Task: estimate the HSE result for C$_{\mathrm{O}}$-Mg$_{\mathrm{Hf}}$ in monoclinic HfO$_2$ (charge 0, spin 1, on the O site with 3 Hf at a mean 2.08 Å, about C1 symmetry, nucleus: Hf with 6 O at 2.09 to 2.18 Å and 1 C at 2.34 Å, 2.34 Å from the atom with the most spin) (remark: the ground state is unsure).
Answer: N↑ − N↓ in the atom's Voronoi cell 0.082 electrons, s-projected spin magnetization within the atom's PAW sphere 0.003 electrons, PAW-sphere p spin population of the atom 0.006 electrons and d-orbital spin population in the atom's PAW sphere 0.059 electrons

Task: estimate the HSE result for Sb$_{\mathrm{Sn}}$-v$_{\mathrm{Sn}}$ in rutile SnO$_2$ in P4$_2$/mnm, tetragonal (charge -2, spin 1/2, about C1 symmetry, nucleus: Sb with 6 O at 1.88 to 2.07 Å, part of the defect, 5.11 Å from the atom with the most spin) (remark: not fully relaxed).
Answer: N↑ − N↓ in the atom's Voronoi cell 0.000 electrons

Task: estimate the HSE result for a substitutional vanadium impurity at the Si site in 3C-SiC (3C polytype, charge 0, spin 1/2, about D2d symmetry, nucleus: Si with 4 C at 1.87 to 1.89 Å, 3.1 Å from the atom with the most spin, mean of 8 alike).
Answer: N↑ − N↓ in the atom's Voronoi cell 0.007 electrons, s-projected spin magnetization within the atom's PAW sphere 0.003 electrons and PAW-sphere p spin population of the atom 0.004 electrons

Q: What does HSE give for Si$_{\mathrm{N}}$-Ti$_{\mathrm{Si}}$ in beta-Si$_3$N$_4$ (charge +2, spin 3/2, on the N site with 3 Si at a mean 1.74 Å, about Cs symmetry, nucleus: Si with 4 N at 1.73 to 1.75 Å, 4.14 Å from the atom with the most spin, mean of 2 alike) (remark: the ground state is unsure)?
A: The N↑ − N↓ in the atom's Voronoi cell is 0.007 electrons, the s-projected spin magnetization within the atom's PAW sphere is 0.002 electrons, the PAW-sphere p spin population of the atom is 0.003 electrons and the d-orbital spin population in the atom's PAW sphere is 0.001 electrons.

Q: What does DD-PBE0 on HSE06 geometries give for a Co$_{\mathrm{Ti}}$ center in rutile (TiO$_2$) (charge -1, spin 2, about D2h symmetry, nucleus: Co with 6 O at 1.97 to 2.01 Å, part of the defect and with the most spin) (remark: the ground state is unsure)?
A: The N↑ − N↓ in the atom's Voronoi cell is 3.098 electrons.

Q: What does DD-PBE0 on HSE06 geometries give for a Ge$_{\mathrm{P}}$ center in zinc-blende GaP in F-43m, cubic (charge 0, spin 1/2, about C1 symmetry, nucleus: Ge with 4 Ga at 2.38 to 2.52 Å, part of the defect and with the most spin) (remark: sensitive to the k-mesh)?
A: The N↑ − N↓ in the atom's Voronoi cell is 0.217 electrons.

Q: What does DD-PBE0 on HSE06 geometries give for a substitutional vanadium impurity at the Si site in zinc-blende SiGe (an ordered alloy, charge -1, spin 1, about Td symmetry, nucleus: V with 4 Ge at 2.47 Å, part of the defect and with the most spin)?
A: The N↑ − N↓ in the atom's Voronoi cell is 2.154 electrons.

Task: estimate the DD-PBE0 on HSE06 geometries result for Nb on Zr's site next to Sc on Zr's site in monoclinic ZrO2 in P21/c (charge +1, spin 1/2, about C1 symmetry, nucleus: Sc with 7 O at 2.12 to 2.31 Å, part of the defect, 2.2 Å from the atom with the most spin) (remark: a lower, rearranged state exists).
Answer: N↑ − N↓ in the atom's Voronoi cell -0.007 electrons